Calculated properties

Co2 W1 Zn1 (space group P4/mmm), -1.6% biaxial strain parallel to (001)
functional: DFT (r2SCAN)
near-Fermi-level density of states (DOS, window half-width ≈ 0.2 eV): 0.624 states/eV per atom
mean Fermi speed: 4.522 10⁵ m/s
strain energy: 5.659 meV/atom
direction-averaged in-plane stress σ$_{ip}$ (positive for tension): -4.889 GPa

Hf1 Ni2 Si2 (space group I4/mmm), under uniaxial strain of -0.5% in the [110] direction
functional: DFT (PBEsol)
near-Fermi-level density of states (DOS, window half-width ≈ 0.2 eV): 0.529 states/eV per atom
strain energy: 0.228 meV/atom
σ$_{uniaxial}$ (tensile > 0): -1.043 GPa

D03-ordered triiron aluminide
functional: DFT (r2SCAN)
near-Fermi-level density of states (DOS, window half-width ≈ 0.2 eV): 0.951 states/eV per atom
mean Fermi speed: 3.015 10⁵ m/s
degree of spin polarisation around E$_F$: -64.96 %
largest single-site spin moment (m$_{max}$): 2.605 Bohr magnetons
lab value: ordered moment = 1.46 μB (for Fe, Fe II site, average)

Mn1 Nb1 Zn6 (space group P4/mmm)
functional: DFT (LDA)
near-Fermi-level density of states (DOS, window half-width ≈ 0.2 eV): 0.416 states/eV per atom
degree of spin polarisation around E$_F$: -20.30 %
largest single-site spin moment (m$_{max}$): 2.447 Bohr magnetons

C1 Ge1 Si1 (space group Ima2), P = 3 GPa
functional: r2SCAN+D3(BJ)
near-Fermi-level density of states (DOS, window half-width ≈ 0.2 eV): 0.338 states/eV per atom

B2 scandium antimonide
functional: hybrid DFT (HSE06)
near-Fermi-level density of states (DOS, window half-width ≈ 0.2 eV): 0.551 states/eV per atom
mean Fermi speed: 4.456 10⁵ m/s

Ge2 Ir1 La1 (space group Cmcm)
functional: rev-vdW-DF2
near-Fermi-level density of states (DOS, window half-width ≈ 0.2 eV): 0.533 states/eV per atom

molybdenum diarsenide (space group Cmc2$_1$), (001)-plane biaxial strain: +2%, cell clamped out of plane
functional: DFT (r2SCAN)
near-Fermi-level density of states (DOS, window half-width ≈ 0.2 eV): 0.190 states/eV per atom
strain energy: 14.53 meV/atom
direction-averaged in-plane stress σ$_{ip}$ (positive for tension): 6.663 GPa

Co1 Ir1 Rh1 V1 (space group Pmmm)
functional: DFT (LDA)
near-Fermi-level density of states (DOS, window half-width ≈ 0.2 eV): 0.611 states/eV per atom
mean Fermi speed: 4.212 10⁵ m/s

KHgBr3 (space group Pm-3m)
functional: SCAN
near-Fermi-level density of states (DOS, window half-width ≈ 0.2 eV): 0.146 states/eV per atom

Au1 Ru1 Ti4 (space group P4/mmm)
functional: LAK
near-Fermi-level density of states (DOS, window half-width ≈ 0.2 eV): 0.537 states/eV per atom

Se1 Te1 Zr1 (space group P3m1), -2.4% biaxial strain parallel to (0001)
functional: MGGAC
near-Fermi-level density of states (DOS, window half-width ≈ 0.2 eV): 0.192 states/eV per atom

F6 In1 Mo1 Na1 (space group P312)
functional: DFT (PBEsol)
near-Fermi-level density of states (DOS, window half-width ≈ 0.2 eV): 0.845 states/eV per atom
degree of spin polarisation around E$_F$: 100 %
Voigt–Reuss–Hill shear modulus: 7.73 GPa
Young's modulus (Voigt–Reuss–Hill average): 20.84 GPa
C11: 40.83 GPa
C12: 26.04 GPa

L12 NiPt3 (space group Pm-3m)
functional: DFT (PBEsol)
near-Fermi-level density of states (DOS, window half-width ≈ 0.2 eV): 1.586 states/eV per atom
degree of spin polarisation around E$_F$: -43.72 %
Voigt–Reuss–Hill shear modulus: 99.65 GPa
Young's modulus (Voigt–Reuss–Hill average): 266.3 GPa
C11: 369.5 GPa
C12: 222.0 GPa

Mo3 Ti1 (space group Immm)
functional: AM05
near-Fermi-level density of states (DOS, window half-width ≈ 0.2 eV): 0.666 states/eV per atom
mean Fermi speed: 5.084 10⁵ m/s

BaVO3 (space group Pm-3m), +3% uniaxial strain along [111]
functional: WC
near-Fermi-level density of states (DOS, window half-width ≈ 0.2 eV): 0.355 states/eV per atom
strain energy: 10.47 meV/atom
σ$_{uniaxial}$ (tensile > 0): 9.326 GPa

RhCo3P (space group Pm-3m)
functional: SCAN+rVV10
near-Fermi-level density of states (DOS, window half-width ≈ 0.2 eV): 1.338 states/eV per atom
degree of spin polarisation around E$_F$: -80.57 %
largest single-site spin moment (m$_{max}$): 1.631 Bohr magnetons

RuGe (space group C2/m), +2% uniaxial strain along [001]
functional: DFT (LDA)
near-Fermi-level density of states (DOS, window half-width ≈ 0.2 eV): 0.789 states/eV per atom

RhCu7 (space group Fm-3m), +1% biaxial strain in the (001) plane
functional: hybrid DFT (HSE06)
near-Fermi-level density of states (DOS, window half-width ≈ 0.2 eV): 0.309 states/eV per atom
strain energy: 0.713 meV/atom
direction-averaged in-plane stress σ$_{ip}$ (positive for tension): 1.028 GPa

La1 Sc2 Si4 (space group Immm), -1.5% biaxial strain parallel to (001)
functional: DFT (r2SCAN)
near-Fermi-level density of states (DOS, window half-width ≈ 0.2 eV): 0.406 states/eV per atom
strain energy: 6.502 meV/atom
direction-averaged in-plane stress σ$_{ip}$ (positive for tension): -3.589 GPa

Co1 Ni5 Pd1 Pt1 (space group P4/mmm)
functional: TM
near-Fermi-level density of states (DOS, window half-width ≈ 0.2 eV): 1.104 states/eV per atom
degree of spin polarisation around E$_F$: -67.05 %
largest single-site spin moment (m$_{max}$): 1.964 Bohr magnetons

Ag1 Cu4 Ir3 (space group Cm), -1% biaxial strain parallel to (001)
functional: GAM
near-Fermi-level density of states (DOS, window half-width ≈ 0.2 eV): 1.079 states/eV per atom

Ag5Ni3 (space group P2/m)
functional: DFT (PBEsol)
near-Fermi-level density of states (DOS, window half-width ≈ 0.2 eV): 0.773 states/eV per atom
Voigt–Reuss–Hill shear modulus: 42.29 GPa
Young's modulus (Voigt–Reuss–Hill average): 115.8 GPa
Hill-averaged Poisson ratio: 0.369
polycrystalline longitudinal sound velocity: 4.420 km s⁻¹
speed of sound (shear waves, polycrystal): 2.015 km s⁻¹

Ga2 Se1 Y2 (space group R-3m)
functional: hybrid DFT (HSE06)
near-Fermi-level density of states (DOS, window half-width ≈ 0.2 eV): 0.172 states/eV per atom

C1 Ge7 (space group Pmm2)
functional: DFT (r2SCAN)
near-Fermi-level density of states (DOS, window half-width ≈ 0.2 eV): 0.050 states/eV per atom

GdCr2Ge2 (space group I4/mmm)
functional: hybrid DFT (HSE06)
near-Fermi-level density of states (DOS, window half-width ≈ 0.2 eV): 0.256 states/eV per atom
degree of spin polarisation around E$_F$: -15.70 %
Voigt–Reuss–Hill shear modulus: 58.15 GPa
Young's modulus (Voigt–Reuss–Hill average): 142.9 GPa
largest single-site spin moment (m$_{max}$): 7.102 Bohr magnetons
Hill-averaged Poisson ratio: 0.229

In3 Pd4 (space group I4/mmm), lattice fixed to that of Ag$_4$In$_3$
functional: DFT (r2SCAN)
remark: doubtful
near-Fermi-level density of states (DOS, window half-width ≈ 0.2 eV): 0.398 states/eV per atom

Cu1 Nb8 (space group I4/mmm)
functional: r2SCAN+D3(BJ)-ATM
near-Fermi-level density of states (DOS, window half-width ≈ 0.2 eV): 0.985 states/eV per atom

MnP-type IrSi (space group Pnma), +1.5% biaxial strain in the (001) plane
functional: DFT (PBEsol)
near-Fermi-level density of states (DOS, window half-width ≈ 0.2 eV): 0.464 states/eV per atom
strain energy: 7.025 meV/atom
direction-averaged in-plane stress σ$_{ip}$ (positive for tension): 5.287 GPa

PdTe2 (space group P-3m1), -3% biaxial strain in the (10-10) plane
functional: DFT (LDA)
near-Fermi-level density of states (DOS, window half-width ≈ 0.2 eV): 0.475 states/eV per atom
mean Fermi speed: 6.660 10⁵ m/s
direction-averaged in-plane stress σ$_{ip}$ (positive for tension): -3.390 GPa

In3 Ni2 (space group P-3m1)
functional: SG4
near-Fermi-level density of states (DOS, window half-width ≈ 0.2 eV): 0.337 states/eV per atom

Ag2IrBr6 (space group Fm-3m), on the lattice of K2IrBr6
functional: AM05
near-Fermi-level density of states (DOS, window half-width ≈ 0.2 eV): 0.822 states/eV per atom